DFT results

- (110)Si/SiO₂ structure, interstitial H (charge -1; 0.3 Å into the Si from the interface; nearest its centre are H at 0.0 Å, Si at 1.6 Å and O at 2.3 Å) in a stack: PBEsol on HSE06 geometries (remark: atoms' shifts narrowly missed their lab check; one small model of the interface) initial-state Si 2p XPS shift produced by the defect at a single atomic site 1.6 Å from its center -0.76 eV, initial-state O 1s XPS shift produced by the defect at a single atomic site 2.3 Å from its center -0.87 eV, initial-state O 1s XPS shift produced by the defect at a single atomic site 2.7 Å from its center -0.35 eV, initial-state Si 2p XPS shift produced by the defect at a single atomic site 2.7 Å from its center -0.57 eV, defect-induced Si 2p core-level binding energy shift (initial-state approximation, mean of 2 atoms at 2.8 Å from the defect centre) -0.55 eV, defect-induced Si 2p core-level binding energy shift (initial-state approximation, mean of 2 atoms at 2.9 Å from the defect centre) -0.36 eV